Simulation summary

Compound	Space group	System	Functional	Result
Ca3AlNSb2	Immm	-	revTPSS	density of states within about 0.2 eV of the Fermi level 0.127 states/eV per atom
Hg<sub>3</sub>La<sub>2</sub>Pt<sub>3</sub>	Amm2	(001) plane strained biaxially by -0.8%	r²SCAN	density of states within about 0.2 eV of the Fermi level 0.478 states/eV per atom; energy relative to the unstrained cell 1.050 meV/atom; mean in-plane stress, positive in tension -0.874 GPa
PbZn2SnS4	Pmmm	-	optPBE-vdW	density of states within about 0.2 eV of the Fermi level 0.208 states/eV per atom
RuCu3Al6	P3m1	+1.2% shear strain between [1-100] and [0001]	GGA-PBEsol	density of states within about 0.2 eV of the Fermi level 0.205 states/eV per atom; energy relative to the unstrained cell 0.498 meV/atom; shear stress 0.896 GPa
AuCaLaZn	F-43m	-	HSEsol	density of states within about 0.2 eV of the Fermi level 0.542 states/eV per atom; mean Fermi velocity 4.841 10⁵ m/s
HfNb2Si2C5	P3m1	-	r²SCAN	density of states within about 0.2 eV of the Fermi level 0.332 states/eV per atom
Se<sub>3</sub>TeTiZr	Cm	-	SCAN	density of states within about 0.2 eV of the Fermi level 0.185 states/eV per atom
AsS<sub>4</sub>Sb<sub>2</sub>	R-3m	-	optB86b-vdW	density of states within about 0.2 eV of the Fermi level 0.350 states/eV per atom
HfNb<sub>2</sub>P	Cmcm	at 20 GPa	HSE	density of states within about 0.2 eV of the Fermi level 0.309 states/eV per atom
Mo<sub>3</sub>Pt<sub>2</sub>Rh	P3m1	-	r²SCAN	density of states within about 0.2 eV of the Fermi level 0.910 states/eV per atom
CuMoNi<sub>2</sub>	I4/mmm	-	r²SCAN	density of states within about 0.2 eV of the Fermi level 1.122 states/eV per atom; mean Fermi velocity 1.964 10⁵ m/s
AuS<sub>2</sub>V	R-3m	at 15 GPa	rSCAN	density of states within about 0.2 eV of the Fermi level 0.385 states/eV per atom; mean Fermi velocity 4.104 10⁵ m/s
AuGd<sub>3</sub>In<sub>3</sub>Pt<sub>2</sub>	P-62m	-	PBEsol+U	density of states within about 0.2 eV of the Fermi level 0.549 states/eV per atom; spin polarisation near the Fermi level -17.82 %; largest spin moment on one atom 6.925 μB
InAu2Sb3	Imm2	-	r²SCAN	density of states within about 0.2 eV of the Fermi level 0.430 states/eV per atom
HfSTe<sub>5</sub>Zr<sub>2</sub>	Cm	(001) plane strained biaxially by -0.5%	r²SCAN+D3(BJ)	density of states within about 0.2 eV of the Fermi level 0.177 states/eV per atom; energy relative to the unstrained cell 0.306 meV/atom; mean in-plane stress, positive in tension -0.263 GPa
Gd<sub>2</sub>InZn<sub>2</sub>	P4/mbm	in the unit cell of Gd<sub>2</sub>Cu<sub>2</sub>In	r²SCAN	density of states within about 0.2 eV of the Fermi level 0.534 states/eV per atom; spin polarisation near the Fermi level 0.45 %; largest spin moment on one atom 7.294 μB